1. CpRh(η4-C4H6)/H₂O thermal ALD process for Rh on Rh(111), doses: 10 Pa for 2 s then 100 Pa for 10 s, with 5 s purges: a mean-field microkinetic model on rev-vdW-DF2 (worse than guessing on published processes) (remark: this model missed its lab check; the precursor already loosens a ligand as it lands; the model has no sink for the precursor's carbon, so any that stays limits growth; no growth of Rh, with solid C favoured; that may be false, as this functional puts deposition too far uphill) net Rh growth per cycle (100 °C) 0.00 atoms/nm², net Rh growth per cycle (200 °C) 0.00 atoms/nm²